First-principles data

We ran r2SCAN+rVV10 on Ag2 Cd1 Cl9 K3 [P-3m1] and found that its avg. Bader vol. (K) is 23.6 Å^3, its avg. Bader vol. (Ag) is 15.3 Å^3, its avg. Bader vol. (Cd) is 14.8 Å^3 and its avg. Bader vol. (Cl) is 30.5 Å^3.

When Al5 Fe2 Ti1 [I4/mmm] is calculated with DFT (r2SCAN), the avg. Bader vol. (Ti) is 12.1 Å^3, the avg. Bader vol. (Fe) is 16.8 Å^3 and the avg. Bader vol. (Al) is 13.4 Å^3.

When F13 K1 Sb4 [I-4] is calculated with DFT (r2SCAN), the avg. Bader vol. (K) is 20.6 Å^3, the avg. Bader vol. (Sb) is 17.8 Å^3 and the avg. Bader vol. (F) is 15.1 Å^3.

When TaPdGe [Pnma] is calculated with DFT (r2SCAN), the avg. Bader vol. (Ta) is 15.3 Å^3, the avg. Bader vol. (Pd) is 16.7 Å^3 and the avg. Bader vol. (Ge) is 15.3 Å^3.

When InBi [P63/m] is calculated with r2SCAN+rVV10, the avg. Bader vol. (In) is 26.8 Å^3 and the avg. Bader vol. (Bi) is 36.1 Å^3.

We ran DFT (r2SCAN) on As1 Ca2 Pt6 [C2/m] and found that its avg. Bader vol. (Ca) is 12.3 Å^3, its avg. Bader vol. (Pt) is 20.5 Å^3 and its avg. Bader vol. (As) is 14.8 Å^3.

We ran r2SCAN+rVV10 on At3 Br3 Zr2 [P-62m] and found that its avg. Bader vol. (Zr) is 15.1 Å^3, its avg. Bader vol. (At) is 49.2 Å^3 and its avg. Bader vol. (Br) is 38.9 Å^3.

We ran DFT (r2SCAN) on Ba1 O12 Pd6 [C2/m] and found that its avg. Bader vol. (Ba) is 25.3 Å^3, its avg. Bader vol. (Pd) is 11.4 Å^3 and its avg. Bader vol. (O) is 11.6 Å^3.

When Ag2 Au1 Te3 [Immm] is calculated with DFT (r2SCAN), the avg. Bader vol. (Ag) is 19.8 Å^3, the avg. Bader vol. (Au) is 22.2 Å^3 and the avg. Bader vol. (Te) is 28.5 Å^3.

When Cs2NaAmF6 [Fm-3m] is calculated with DFT (r2SCAN), the avg. Bader vol. (Cs) is 33.8 Å^3, the avg. Bader vol. (Na) is 8.1 Å^3, the avg. Bader vol. (Am) is 17.6 Å^3 and the avg. Bader vol. (F) is 16.6 Å^3.

We ran r2SCAN+rVV10 on Br2 Cs1 Se4 Tc3 [P2_1/c] and found that its avg. Bader vol. (Cs) is 38.4 Å^3, its avg. Bader vol. (Tc) is 13.3 Å^3, its avg. Bader vol. (Se) is 30.0 Å^3 and its avg. Bader vol. (Br) is 37.4 Å^3.

We ran DFT (r2SCAN) on Cu1 F6 Na1 Zn1 [P-31c] and found that its avg. Bader vol. (Na) is 8.4 Å^3, its avg. Bader vol. (Cu) is 7.0 Å^3, its avg. Bader vol. (Zn) is 8.7 Å^3 and its avg. Bader vol. (F) is 14.6 Å^3.

When C-type RhP3O9 [Cc] is calculated with DFT (r2SCAN), the avg. Bader vol. (Rh) is 11.7 Å^3, the avg. Bader vol. (P) is 2.8 Å^3 and the avg. Bader vol. (O) is 14.9 Å^3.

We ran r2SCAN+U on As1 C1 Fe1 Li1 O7 [P1] and found that its avg. Bader vol. (Li) is 3.3 Å^3, its avg. Bader vol. (Fe) is 7.5 Å^3, its avg. Bader vol. (C) is 3.2 Å^3, its avg. Bader vol. (As) is 7.7 Å^3 and its avg. Bader vol. (O) is 16.3 Å^3.

When ZrVPt6 [P4/mmm] is calculated with DFT (r2SCAN), the avg. Bader vol. (Zr) is 11.3 Å^3, the avg. Bader vol. (V) is 9.4 Å^3 and the avg. Bader vol. (Pt) is 17.3 Å^3.

We ran DFT (r2SCAN) on Be1 Ge2 Na2 O6 [Fdd2] and found that its avg. Bader vol. (Na) is 8.5 Å^3, its avg. Bader vol. (Be) is 1.4 Å^3, its avg. Bader vol. (Ge) is 8.1 Å^3 and its avg. Bader vol. (O) is 17.0 Å^3.

When Ag2 Ga2 Ge1 O6 [C2/m] is calculated with DFT (r2SCAN), the avg. Bader vol. (Ag) is 21.9 Å^3, the avg. Bader vol. (Ga) is 7.1 Å^3, the avg. Bader vol. (Ge) is 6.2 Å^3 and the avg. Bader vol. (O) is 12.5 Å^3.

When RbTmS2 [R-3m] is calculated with r2SCAN+rVV10, the avg. Bader vol. (Rb) is 26.6 Å^3, the avg. Bader vol. (Tm) is 14.5 Å^3 and the avg. Bader vol. (S) is 31.5 Å^3.

When F5 Fe1 O2 Zn1 [Imma] is calculated with r2SCAN+U, the avg. Bader vol. (Zn) is 9.7 Å^3, the avg. Bader vol. (Fe) is 7.3 Å^3, the avg. Bader vol. (O) is 12.9 Å^3 and the avg. Bader vol. (F) is 14.5 Å^3.

When As4 Cd2 Si1 Sn1 [I-42m] is calculated with r2SCAN+rVV10, the avg. Bader vol. (Cd) is 22.6 Å^3, the avg. Bader vol. (Sn) is 25.4 Å^3, the avg. Bader vol. (Si) is 14.2 Å^3 and the avg. Bader vol. (As) is 30.3 Å^3.

We ran r2SCAN+U+rVV10 on Rb3Hg2MnCl9 [P-3m1] and found that its avg. Bader vol. (Rb) is 29.6 Å^3, its avg. Bader vol. (Hg) is 18.7 Å^3, its avg. Bader vol. (Mn) is 10.8 Å^3 and its avg. Bader vol. (Cl) is 30.9 Å^3.

We ran r2SCAN+U+rVV10 on Cl6 Cu1 K1 Pu1 [P-1] and found that its avg. Bader vol. (K) is 21.5 Å^3, its avg. Bader vol. (Cu) is 11.9 Å^3, its avg. Bader vol. (Pu) is 18.6 Å^3 and its avg. Bader vol. (Cl) is 32.8 Å^3.

We ran DFT (r2SCAN) on Fe1 Ni3 [Imm2] and found that its avg. Bader vol. (Fe) is 10.3 Å^3 and its avg. Bader vol. (Ni) is 11.0 Å^3.

We ran DFT (r2SCAN) on BaNbF6 [P-1] and found that its avg. Bader vol. (Ba) is 23.3 Å^3, its avg. Bader vol. (Nb) is 10.4 Å^3 and its avg. Bader vol. (F) is 14.0 Å^3.